Task: estimate the r2SCAN+rVV10 result for a free-standing (001) slab of tetragonal (P42/nmc) HfO$_{2}$ with 6 cation layers (O exchanged for NH on both surfaces at 1 per 25 Å² each, indexed to lattice parameters 3.6, 3.6 and 5.2 Å) (remark: not checked against measurements; it may have no barrier to the lower form; only metastable).
Answer: cation sublattice layer spacing L1–L2 (L1 at the surface, both faces averaged) 2.592 Å, cation sublattice layer spacing L2–L3 (L1 at the surface, both faces averaged) 2.598 Å and cation sublattice layer spacing L3–L4 (L1 at the surface, both faces averaged) 2.591 Å

Q: What does r2SCAN+rVV10 give for a freestanding (101)-oriented monoclinic ZrO$_{2}$ (P21/c) thin film with a thickness of 3 cation layers (without adsorbed species) (remark: not checked against measurements; it may have no barrier to the lower form; only metastable)?
A: The cation sublattice layer spacing L1–L2 (L1 at the surface, both faces averaged) is 1.573 Å.

Task: estimate the r2SCAN+rVV10 result for a freestanding ($\bar{1}$01)-oriented monoclinic Hf$_{0.5}$Zr$_{0.5}$O$_{2}$ (P21/c) thin film with a thickness of 8 cation layers (cations ordered in alternating Hf and Zr planes, 3 NH$_{3}$ per surface, in-plane cell area 35 Å²) (remark: not checked against measurements).
Answer: cation sublattice layer spacing L1–L2 (L1 at the surface, both faces averaged) 1.893 Å, cation sublattice layer spacing L2–L3 (L1 at the surface, both faces averaged) 2.026 Å, cation sublattice layer spacing L3–L4 (L1 at the surface, both faces averaged) 1.992 Å and cation sublattice layer spacing L4–L5 (L1 at the surface, both faces averaged) 1.978 Å